Simulation summary

Crystal & Space group & observed & Method & Result \\
\hline
orthorhombic FeO$_4$W & Pbcn, orthorhombic & FeO4W (ferberite, P2/c): refractive index = 2.305 (single listed value for biaxial crystal) & r²SCAN+U shifted to the HSE06 gap & refractive index n (λ → ∞) 2.34; ε$_{inf}$ 5.49; n at 589 nm 2.55; optical anisotropy Δn in the long-wavelength limit 0.218; double refraction for 589 nm light 0.294; direct optical absorption onset E$_{onset}$ at 1 μm⁻¹ 2.06 eV \\
Li4CoAlO6 & C2 & - & r²SCAN+U & V$_{zz}$(Co) -16.2 ×10²¹ V/m²; Co-site field-gradient asymmetry parameter 0.40; unsigned quadrupole coupling constant (QCC) of Co 164 MHz; maximum cobalt nuclear quadrupole resonance (NQR) frequency 34.6 MHz; V$_{zz}$(Al) 0.33 ×10²¹ V/m²; Al-site field-gradient asymmetry parameter 0.07 \\
Sc2TiIr5B2 & P4/mbm & - & r2SCAN & ε$_2$^inter(3 eV) 22; ε$_2$^inter(5 eV) 14 \\
trigonal CrSTe & P3m1, trigonal & - & r²SCAN+rVV10 & Cr magnetic moment 2.61 Bohr magnetons; Te magnetic moment -0.16 Bohr magnetons; S magnetic moment -0.13 Bohr magnetons \\
trigonal MoP$_2$V & P-3m1, trigonal & - & r2SCAN & L* value 77; CIELAB red-green coordinate a* 1; color parameter b* 5; chroma in the CIE L*a*b* colour space 5 \\
rhombohedral Cs$_2$F$_{12}$NaRh$_3$ & R-3m, rhombohedral & - & r2SCAN & shortest Rh–F distance 1.96 angstrom; shortest Na–F distance 2.25 angstrom; shortest Cs–F distance 3.07 angstrom \\
GdYAgIn & F-43m & - & r2SCAN & number of electrons in occupied 4d states per Ag atom 9.8; occupied Ag 4d band center relative to the Fermi level -4.89 eV; number of electrons in occupied 5s states per In atom 1.2; occupied In 5s band center relative to the Fermi level -5.64 eV; number of electrons in occupied 5p states per In atom 2.7; occupied In 5p band center relative to the Fermi level -1.59 eV \\
tetragonal BaInSn$_2$Zn & I-4m2, tetragonal & - & r2SCAN & (ρλ)_max (worst transport axis) 84.1 ×10⁻¹⁶ Ω m² \\
orthorhombic Fe$_4$P$_4$Sc$_3$ & Immm, orthorhombic & - & r2SCAN & average QTAIM atomic volume of Sc 10.1 Å^3; average QTAIM atomic volume of Fe 11.8 Å^3; average QTAIM atomic volume of P 19.0 Å^3 \\
monoclinic K$_2$Se$_6$Y$_2$Zr & C2/m, monoclinic & - & r²SCAN+rVV10 & number of electrons in occupied 3p states per K atom 6.0; centre of gravity of the occupied K 3p states with respect to the top of the valence band -13.34 eV; number of electrons in occupied 4d states per Y atom 1.8; number of electrons in occupied 4d states per Zr atom 2.5; number of electrons in occupied 4p states per Se atom 4.8; centre of gravity of the occupied Se 4p states with respect to the top of the valence band -1.81 eV \\
Sc3CuN & Cmcm & - & r2SCAN & μ_0M_s 0.19 T; P(E$_F$) 28 % \\
tetragonal FeMn$_3$Rh$_{12}$ & P4/mmm, tetragonal & - & r2SCAN & net magnetization 0.04 Bohr magnetons per atom \\
orthorhombic CaIn$_4$Ni & Cmcm, orthorhombic & - & r2SCAN & average partial charge on calcium by Bader partitioning 1.36 e; average partial charge on nickel by Bader partitioning -0.69 e; average partial charge on indium by Bader partitioning -0.17 e \\
kieserite-type ZnSeO$_4$·H$_2$O & - & - & r2SCAN & number of electrons in occupied 2p states per O atom 5.0; centre of gravity of the occupied O 2p states with respect to the top of the valence band -2.86 eV \\
orthorhombic NiP$_2$Zr & Pnma, orthorhombic & - & r2SCAN & shortest Ni–P distance 2.24 angstrom; shortest Zr–P distance 2.68 angstrom \\
Ba5SrZn4 & P4/mmm & - & r2SCAN & mean atomic volume 39.0 Å3/atom \\